crystal	symmetry	case	method	remark	result
beta-arsenic telluride	-	2D sheet, 2-layer stack	rVV10	-	ionization potential (IP) 4.9 eV
SrCuCrAs2	I-4m2	(100) surface, 8.0 Å film	DFT-HSE06	-	magnetic moment per atom 0.6 Bohr magnetons per atom
tetragonal Zn3CrZr4	P4/mmm, tetragonal	(110)-oriented surface, thickness t = 4.6 Å	HISS	doubtful	work function Φ 4.1 eV
In5Ga3P4As4	Cm	Ge substituting for Ga (site 2 of 3), 1 in 6	WC	-	calculated E_LUMO − E_HOMO 0.000 eV
LiAlTe2	I-42d	(110) surface, 20.2 Å film	DFT-r2SCAN	-	ionization potential (IP) 5.9 eV
triclinic Sn2ReMoS8	P1, triclinic	Ge incorporated on the Sn sublattice (GeSn) (site 1 of 2), sublattice concentration 1/6	rVV10	-	energy of substitution 0.4 eV
orthorhombic Pd6TiY	Pmm2, orthorhombic	-	WC	doubtful: it includes the strain energy of another functional's geometry	formation energy per atom -0.7 eV per atom
hexagonal Zn3Rh2Y	P6/mmm, hexagonal	neutral Zn vacancy (VZn), 36-atom simulation cell	DFT-r2SCAN	-	mean outward displacement of first-shell atoms from the defect site -0.047 Å; max. displacement of host atoms 0.089 Å
orthorhombic Zn2MgCa5	Fmmm, orthorhombic	neutral Zn interstitial (Zn_i), 32-site supercell, all Δμ = 0 relative to the elemental phases	DFT (LDA)	doubtful: it includes the strain energy of another functional's geometry	energy of formation -0.1 eV
antiperovskite Sr3SnO	Pm-3m	-	DFT (LDA)	-	formation energy per atom -1.9 eV per atom
monoclinic Al3GaSc4N8	Cm, monoclinic	Si incorporated on the N sublattice (SiN) (site 6 of 8), sublattice concentration 1/24	r²SCAN+D3(BJ)-ATM	-	calculated E_LUMO − E_HOMO 0.347 eV
monoclinic InAg2Au6	C2/m, monoclinic	(010)-oriented surface, thickness t = 8.3 Å	PET-OMAD-S (machine-learned potential)	-	surface energy per unit area 1.1 J m-2